- Sn3GeSi2 (P-1): r2SCAN theoretical density 4.894 g cm⁻³, mean nearest-neighbor separation 2.513 angstrom, unit-cell parameter a 7.383 angstrom, b lattice parameter 7.389 angstrom, lattice parameter c 7.391 angstrom, mean nearest-neighbour (NN) distance of germanium for a coordination number of 4 2.576 angstrom
- RhPt<sub>2</sub>NiAl<sub>4</sub> (Cmmm, no. 65): r2SCAN theoretical density 10.18 g cm⁻³, mean nearest-neighbor separation 2.552 angstrom, unit-cell parameter a 6.061 angstrom, b lattice parameter 12.13 angstrom, lattice parameter c 2.927 angstrom, Rh-site bond length averaged over the 14 nearest neighbours 2.752 angstrom
- NaLi<sub>3</sub>Be<sub>2</sub>TeS<sub>3</sub> (Cm, no. 8): HSE06 theoretical density 2.572 g cm⁻³, mean nearest-neighbor separation 2.321 angstrom, unit-cell parameter a 12.05 angstrom, b lattice parameter 5.509 angstrom, lattice parameter c 6.326 angstrom, conventional-cell β 118.6 degrees
- K3O4F (I4/mmm): r2SCAN theoretical density 2.414 g cm⁻³, mean nearest-neighbor separation 1.965 angstrom, unit-cell parameter a 3.827 angstrom, lattice parameter c 18.82 angstrom, mean radius of the first coordination shell around the potassium site 2.762 angstrom
- Sr<sub>2</sub>CdSe<sub>3</sub> (Immm, no. 71): r2SCAN theoretical density 5.141 g cm⁻³, mean nearest-neighbor separation 2.963 angstrom, unit-cell parameter a 4.291 angstrom, b lattice parameter 6.176 angstrom, lattice parameter c 12.79 angstrom, Se-site bond length averaged over the 6 nearest neighbours 3.048 angstrom
- HfMoTiN3 (P-3m1): r2SCAN theoretical density 9.684 g cm⁻³, mean nearest-neighbor separation 2.163 angstrom, unit-cell parameter a 3.100 angstrom, lattice parameter c 15.02 angstrom, Mo-site bond length averaged over the 6 nearest neighbours 2.207 angstrom
- La<sub>2</sub>RhTe (R-3m, no. 166): PBEsol theoretical density 7.280 g cm⁻³, mean nearest-neighbor separation 2.997 angstrom, unit-cell parameter a 4.221 angstrom, lattice parameter c 22.54 angstrom, Rh-site bond length averaged over the 6 nearest neighbours 2.907 angstrom
- MgZnGeS<sub>4</sub> (I-4, no. 82): r2SCAN theoretical density 3.162 g cm⁻³, mean nearest-neighbor separation 2.278 angstrom, unit-cell parameter a 5.407 angstrom, lattice parameter c 10.44 angstrom, Mg-site bond length averaged over the 4 nearest neighbours 2.467 angstrom
- MgTiPdIn (P4mm, no. 99): r2SCAN theoretical density 6.697 g cm⁻³, mean nearest-neighbor separation 2.781 angstrom, unit-cell parameter a 3.116 angstrom, lattice parameter c 7.493 angstrom, Pd-site bond length averaged over the 12 nearest neighbours 2.858 angstrom
- NaCuHgHfSSe<sub>3</sub> (P1, no. 1): r2SCAN theoretical density 5.787 g cm⁻³, mean nearest-neighbor separation 2.451 angstrom, unit-cell parameter a 5.941 angstrom, b lattice parameter 6.026 angstrom, lattice parameter c 7.175 angstrom, Hf-site bond length averaged over the 4 nearest neighbours 2.494 angstrom
- Cd<sub>2</sub>Pb<sub>2</sub>AsP<sub>2</sub>Sb (C2, no. 5): r2SCAN theoretical density 6.222 g cm⁻³, mean nearest-neighbor separation 2.641 angstrom, unit-cell parameter a 13.91 angstrom, b lattice parameter 6.153 angstrom, lattice parameter c 6.253 angstrom, conventional-cell β 116.5 degrees
- HfSnO (P3m1, no. 156): r2SCAN theoretical density 8.200 g cm⁻³, mean nearest-neighbor separation 2.426 angstrom, unit-cell parameter a 3.341 angstrom, lattice parameter c 6.562 angstrom, Sn-site bond length averaged over the 3 nearest neighbours 3.148 angstrom
- B1 BaO, +2.4% uniaxial strain along [001]: HSE06 theoretical density 5.952 g cm⁻³, mean nearest-neighbor separation 2.748 angstrom, shortest bond length from O to its first coordination sphere 2.748 angstrom, d<sub>max</sub> from O to its first coordination shell 2.832 angstrom, mean strain normal to the load axis -0.638 % [experimental value: unstrained BaO (cubic, Fm-3m): density 5.992 g/cm³ (single crystal, 298 K)]
- ScTiCuGa (P4mm, no. 99): r2SCAN theoretical density 5.762 g cm⁻³, mean nearest-neighbor separation 2.706 angstrom, unit-cell parameter a 3.135 angstrom, lattice parameter c 6.628 angstrom, Cu-site bond length averaged over the 12 nearest neighbours 2.853 angstrom
- Hg<sub>4</sub>LaCd (P4/mmm, no. 123): r2SCAN theoretical density 11.60 g cm⁻³, mean nearest-neighbor separation 3.152 angstrom, unit-cell parameter a 3.864 angstrom, lattice parameter c 10.11 angstrom
- BeHg<sub>3</sub>S<sub>4</sub> (P-43m, no. 215): r2SCAN theoretical density 6.818 g cm⁻³, mean nearest-neighbor separation 2.299 angstrom, unit-cell parameter a 5.646 angstrom, Hg-site bond length averaged over the 4 nearest neighbours 2.562 angstrom